AsSeCl in P3m1, at 1 GPa; HSE06+D3; lattice constant a 3.673 Å; c 5.968 Å; density 4.509 g/cm3; mean nearest-neighbor separation 2.603 Å; minimum distance from Se to its nearest neighbors 2.561 Å; longest Se–X distance (X = first-shell neighbor) 2.561 Å
ordered Mg0.5Hg0.5Te in #12; GGA-PBEsol (remark: doubtful); lattice constant a 7.861 Å; c 7.035 Å
AuSn2Sb in #12; r²SCAN; lattice constant a 7.296 Å; length of lattice vector b 4.193 Å; c 7.166 Å; density 8.952 g/cm3; mean nearest-neighbor separation 2.908 Å; average nearest-neighbor distance around Sb (CN = 6) 3.054 Å
Al2BP3 in I-4m2; GGA-PBEsol; lattice constant a 3.594 Å; c 16.04 Å; density 2.528 g/cm3; mean nearest-neighbor separation 2.201 Å
CuBiZrS4 in #74; r²SCAN; lattice constant a 7.525 Å; length of lattice vector b 7.606 Å; c 10.92 Å; density 5.230 g/cm3; mean nearest-neighbor separation 2.437 Å; minimum distance from Zr to its nearest neighbors 2.564 Å
BeCdSn2As4 in I-4; r²SCAN; lattice constant a 5.842 Å; c 11.78 Å; density 5.440 g/cm3; mean nearest-neighbor separation 2.420 Å
ZrSi2C3 in Pmm2; r²SCAN; lattice constant a 3.224 Å; length of lattice vector b 9.814 Å; c 4.645 Å; density 4.146 g/cm3; mean nearest-neighbor separation 1.947 Å
In3Al2N5 in I-4m2; r²SCAN; lattice constant a 3.348 Å; c 23.77 Å; density 5.839 g/cm3; mean nearest-neighbor separation 2.035 Å
Al2CO in #115, +3% biaxial strain in the (001) plane; r²SCAN; lattice constant a 3.371 Å; c 3.955 Å; density 3.030 g/cm3; mean nearest-neighbor separation 1.946 Å; minimum distance from C to its nearest neighbors 1.939 Å; longest C–X distance (X = first-shell neighbor) 1.939 Å [experiment: unstrained Al2CO (wurtzite, P63mc): density = 3.09 g/cm³ (X-ray density)]
Ag3PO4 in #164, +1% uniaxial strain along [11-20]; HSE; lattice constant a 6.825 Å; c 5.724 Å; density 5.976 g/cm3; mean nearest-neighbor separation 1.814 Å; minimum distance from Ag to its nearest neighbors 2.258 Å; longest Ag–X distance (X = first-shell neighbor) 2.677 Å [experiment: unstrained Ag3PO4 (cubic, P-43n): density = 6.37 g/cm³ (298 K)]
Pt2B in Pnnm; r²SCAN; lattice constant a 4.256 Å; length of lattice vector b 5.629 Å; c 3.278 Å; density 16.96 g/cm3; mean nearest-neighbor separation 2.155 Å; shortest Pt–X distance (X any atom) 2.155 Å
Cd2SnTe2Se2 in #3, at 6 GPa; r²SCAN; lattice constant a 5.872 Å; length of lattice vector b 5.755 Å; c 5.873 Å; density 6.332 g/cm3; mean nearest-neighbor separation 2.609 Å; Cd-site bond length averaged over the 4 nearest neighbours 2.670 Å
InB4N5 in Imm2; r²SCAN; lattice constant a 2.704 Å; length of lattice vector b 14.03 Å; c 3.871 Å; density 5.157 g/cm3; mean nearest-neighbor separation 1.624 Å
LaAuGa6 in #123, at 20 GPa; r²SCAN; lattice constant a 4.257 Å; c 7.381 Å; density 9.362 g/cm3; mean nearest-neighbor separation 2.509 Å; minimum distance from La to its nearest neighbors 3.177 Å; longest La–X distance (X = first-shell neighbor) 3.221 Å
MnCuZn6 in #123; r²SCAN; lattice constant a 3.961 Å; c 6.892 Å; density 7.845 g/cm3; mean nearest-neighbor separation 2.609 Å
CaMgBiH in #129; HSE; lattice constant a 4.429 Å; c 8.984 Å; density 5.171 g/cm3; mean nearest-neighbor separation 2.674 Å
Mg3N2 in #167, -1% uniaxial strain along [0001]; r²SCAN; lattice constant a 5.388 Å; c 14.11 Å; density 2.835 g/cm3; mean nearest-neighbor separation 2.084 Å; minimum distance from Mg to its nearest neighbors 2.084 Å; longest Mg–X distance (X = first-shell neighbor) 2.192 Å [experiment: unstrained Mg3N2 (Ia-3): density = 2.71 g/cm³ (specific gravity)]
InRhF6 in #148; r²SCAN; lattice constant a 5.056 Å; c 14.16 Å; density 5.271 g/cm3; mean nearest-neighbor separation 1.992 Å
1T-HfS2 in P-3m1, at 4 GPa; HSE06+D3; lattice constant a 3.558 Å; c 5.578 Å; density 6.589 g/cm3; mean nearest-neighbor separation 2.510 Å; minimum distance from S to its nearest neighbors 2.510 Å; longest S–X distance (X = first-shell neighbor) 2.510 Å [experiment: HfS2 (P-3m1) at ambient pressure: a = 3.635, c = 5.856 Å, density = 6.03 g/cm³]
CaAgZnSi2 in #119; r²SCAN; lattice constant a 4.190 Å; c 10.48 Å; density 4.865 g/cm3; mean nearest-neighbor separation 2.583 Å
Co2RhNi3Mg6 in Immm, +1% biaxial strain in the (001) plane; r²SCAN; lattice constant a 4.307 Å; length of lattice vector b 6.093 Å; c 12.72 Å; density 5.398 g/cm3; mean nearest-neighbor separation 2.598 Å; minimum distance from Mg to its nearest neighbors 2.587 Å
ordered HgS0.5Te0.5 in #115, +2% biaxial strain in the (001) plane; r²SCAN; lattice constant a 4.522 Å; c 6.037 Å; density 7.544 g/cm3; mean nearest-neighbor separation 2.675 Å; minimum distance from Hg to its nearest neighbors 2.628 Å; longest Hg–X distance (X = first-shell neighbor) 2.816 Å
Sn5GeSi3C3 in #8; r²SCAN; lattice constant a 6.672 Å; length of lattice vector b 11.55 Å; c 6.770 Å; density 5.297 g/cm3; mean nearest-neighbor separation 2.228 Å; β angle of the conventional unit cell 109.1 deg
Ca2PbBr6 in #12, +1.2% biaxial strain in the (001) plane; r²SCAN+D3(BJ); lattice constant a 17.82 Å; length of lattice vector b 4.340 Å; c 7.964 Å; density 4.162 g/cm3; mean nearest-neighbor separation 2.919 Å; minimum distance from Br to its nearest neighbors 2.902 Å